crystal; symmetry; system; measured; theory; remark; average electron effective mass [mₑ]
BaMg2Si2O7; No. 15; -; -; AK13; -; 0.55
C14H24CoN2O15As4; No. 15; -; -; optB88-vdW+U; -; 5.04
CsBiSSe; No. 160; +0.8% biaxial strain in the (0001) plane; -; DFT (r2SCAN); -; 0.23
KBaSb; No. 189; -; -; AM05; -; 0.16
CaP2O4; No. 139; -; -; DFT (r2SCAN); -; 0.33
SrMgPF; No. 129; -; -; LDA (VWN); -; 0.45
sulfur; No. 14; at 8 GPa; -; vdW-DF; -; 1.05
3R-copper indium oxide; -; +3.38% shear strain between [0001] and [11-20]; -; PBEsol+D3; doubtful: the gap is so narrow that the bands may be inverted; 0.45
CdZn6S7; No. 160; -; -; BEEF-vdW; -; 0.18
hexagonal close-packed argon; -; at 1 GPa; Ar (solid, Fm-3m) at ambient pressure: electron mass 0.5 m_e (from Wannier series of Xe impurity, impurity exciton spectra); r2SCAN+rVV10; -; 0.51
Ga2Al2PAs3; No. 156; +1% uniaxial strain along [0001]; -; SCAN; -; 0.32
KNaSrCaCl6; No. 146; -; -; PBEsol+D3(BJ); -; 0.43
ZnCd3TeSe3; R3m; -; -; GLLB-SC; -; 0.09
monoclinic benzene (C6H6); -; at 4 GPa; -; rVV10; -; 1.04
magnesium metaborate; No. 87; -; -; DFT (r2SCAN); -; 0.62
Ge4Sn2STe5; No. 156; -; -; DFT (LDA); doubtful: the gap is so narrow that the bands may be inverted; 0.15
C7H7ClO4; No. 2; +1.5% biaxial strain in the (010) plane; -; rVV10; doubtful; 6.27
AgNa2AsS4; No. 31; -; -; DFT-PBEsol; -; 0.31
C14H14Cl2CdN2O; P-1; -; -; r2SCAN+D4; doubtful; 4.61
KH2PO3S; Cm; +3% biaxial strain in the (001) plane, other dimensions held; -; DFT-PBEsol; -; 0.45
C4H8N10O8; No. 2; at 3 GPa; -; r2SCAN+D3(BJ); doubtful; 4.10
GaB4N3P2; No. 160; -; -; revTPSS; doubtful: the gap is so narrow that the bands may be inverted; 0.42
C2H6N10O2; P-1; -; -; HSEsol; doubtful; 2.68
ZnN6; No. 5; at 2 GPa; -; DFT (r2SCAN); doubtful; 1.17